Simulation summary

LAK on r2SCAN geometries run on amorphous phase of In-Ga-Zn-O with 2:3:1 cation stoichiometry, Ga atom (bonded to 5 O at 1.90 to 2.02 Å), pristine, quenched model 2 (remark: such values missed their lab check; a learned potential made the glass) finished: quadrupole coupling C_Q of ⁷¹Ga = 16.0 MHz
ωB97M-V//ωB97X-D3(BJ) run on gas-phase reaction WOCl⁻ → WCl⁻ + O (remark: not checked against measurements; a ground state's spin is unsure) finished: dissociation energy at 0 K = 7.74 eV
RPBE//rev-vdW-DF2 run on the reaction HCOOH* → CHOH* + O* on Mo(110) precovered with 2.3 (Cp) per nm², 1.75 nm² cell (remark: the barrier may be too high, as the path starts above the reactants' lowest state) finished: activation barrier from the adsorbed reactant = 0.36 eV, reverse activation barrier from the separately adsorbed products = 1.47 eV
r²SCAN run on VN in P-6m2, Ru migration by the interstitial mechanism (remark: not checked against measurements; a lower path may be missing) finished: migration barrier (along [001]) = 1.12 eV, upper bound on the migration barrier (in all three dimensions) = 1.19 eV, solution energy at the highest saddle (against bulk Ru) = 13.33 eV, migration barrier as a true interstitial, never resting on a host atom's site = 0.80 eV
DFT-LDA run on R-type 2L-MoS2 in a sliding-induced stacking transition from AbA BcB to AbA CaC, at 4 GPa vertical pressure, sites listed from the bottom up, capitals for anions (remark: not checked against measurements) finished: lattice constant (fixed at the lone layer's) = 3.120 Å, change in the electrostatic potential step (vacuum above minus below) = 274.1 mV, switchable 2D polarization (half the magnitude of the change in the vertical dipole per area) = 1.213 pC/m, sliding barrier = 46.56 meV per unit cell, sliding barrier per area = 5.522 meV/Å², peak interlayer shear stress = 1544 MPa
r2SCAN+rVV10 run on wurtzite GaN with Gd on 41.7% of the cation sites, stress-free, one quasi-random Ga28Gd20N48 cell, uniform polarization reversal through the layered hexagonal structure (remark: not checked against measurements) finished: switching barrier = 204.3 meV per formula unit, energy of the reversed state relative to the start, with the dopants left in place = -9.4 meV per formula unit
r2SCAN+rVV10 run on NF3 adsorbed on TiN(111), with a full layer of O in the places of the next N, and H on one O in three, coverage 1.08 per nm², intact (remark: not checked against measurements; an idealized termination; at best metastable, as a reacted form is lower in r2SCAN+rVV10) finished: adsorption energy (negative if bound) = -0.26 eV
ωB97X-D3(BJ) run on gaseous P(OH)⁺, doublet, cation of: hydroxophosphorus finished: harmonic wavenumber (mode 1 of 3 in ascending order) = 786 cm-1, harmonic wavenumber (mode 2 of 3 in ascending order) = 1127 cm-1, harmonic wavenumber (mode 3 of 3 in ascending order) = 3646 cm-1
r²SCAN run on t-zirconium(IV) oxide, point defect Sr_Zr finished: distance from the Sr atom to its nearest neighbour, O (charge 0) = 2.35 Å, displacement of the Sr atom from the lattice site (charge 0) = 0.09 Å
transition-state theory on rev-vdW-DF2//r2SCAN+rVV10 (no better than guessing on published processes) run on TiN(111), with a full layer of O in the places of the next N, and H on one O in three versus methylated amorphous SiO2 (a model of SiOCH), with 2.8 Si-CH3 and 1.4 OH per nm², initial uptake of bis(ethylcyclopentadienyl)ruthenium with no inhibitor, precursor at 10 Pa (remark: this method missed its lab check on sticking probabilities; first steps on ideal surfaces, not a film's selectivity; one patch of a glass that a learned potential made; the slab may have a lower form; this approach missed its lab check on selectivity; uptake on SiOCH may be too high; uptake on oxidised TiN is rough) finished: log10 of the uptake rate on oxidised TiN over that on SiOCH (250 °C) = 2.3, log10 of the uptake rate on oxidised TiN over that on SiOCH (350 °C) = 1.3
LAK on r2SCAN geometries run on In2O3 in the amorphous phase, O atom (bonded to 3 In; 3.95 Å from the defect) at interstitial H (charge +1; as a hydroxyl; nearest metals In at 2.6 Å, In at 2.7 Å, In at 2.8 Å, In at 2.9 Å and In at 3.1 Å) (remark: such values missed their lab check; a learned potential made the glass) finished: quadrupole coupling C_Q of ¹⁷O = 3.64 MHz
r2SCAN-D4//ωB97X-D3(BJ) run on gas-phase ion-pair formation e⁻ + MoO(Me-amd)2 → Mo(Me-amd)2⁺ + O⁻ + e⁻, Me-amd: N,N'-dimethylacetamidinato (remark: not checked against measurements) finished: thermochemical threshold energy at 0 K = 10.90 eV
scalar-relativistic Hartree-Fock run on isolated B⁰–Ag⁰ atom pair, lowest-lying state found, central collision (b = 0), energy in the centre-of-mass frame (remark: not checked against measurements) finished: distance of closest approach (at 1 eV) = 1.719 Å, distance of closest approach (at 3 eV) = 1.544 Å, distance of closest approach (at 10 eV) = 1.281 Å, distance of closest approach (at 30 eV) = 1.038 Å, distance of closest approach (at 100 eV) = 0.800 Å, distance of closest approach (at 300 eV) = 0.598 Å
rev-vdW-DF2//r2SCAN+rVV10 run on a-SiO2 (4.1 OH/nm²), reaction O-[C4H12NSi]* + Ru(acac)3 → O-Ru(acac)2* + [C4H12NSi]acac (Ru(acac)3 = tris(acetylacetonato)ruthenium) at a full inhibitor layer of bis(dimethylamino)dimethylsilane (bound by SiMe2(NMe2)2 + H* → SiC4H12N* + C2H7N; 2.1 per nm²), surface cell area 1.45 nm² (remark: not checked against measurements; a higher saddle may lie on the way; one patch of a glass that a learned potential made; the slab has a lower form) finished: transition-state energy (relative to the separated reactants) = 3.08 eV
GGA-PBEsol run on OH-terminated α-Al2O3(0001) with 15.3 bridging OH nm⁻², band of the O-H stretch of OH bonded to two Al (the lower in wavenumber of 2 such; 2 modes per cell) at the reacting site before the step O-H* + Hf(MeCp)2Me(OMe) → O-Hf(MeCp)2(OMe)* + CH4, 1.4 nm² surface cell (remark: such values missed their lab check in r2SCAN+rVV10) finished: harmonic wavenumber (intensity-weighted mean) = 3675 cm-1
ωB97M-V/SMD//B3LYP-D4 run on third transition state in the aqueous oxidation of the In-Sb bond of InCl2(H2O)-SbH2 (a cluster model of InSb) by H2O2, 3 further explicit waters, etchant at 1 mol/L, multistep oxidation; at this point: In-Sb breaks (remark: the vibrations don't confirm a saddle) finished: In-Sb Wiberg bond order (bond to the leaving group) = 0.18, intrinsic atomic orbital charge on the central In = 1.29 e, intrinsic atomic orbital charge on the leaving Sb = 0.86 e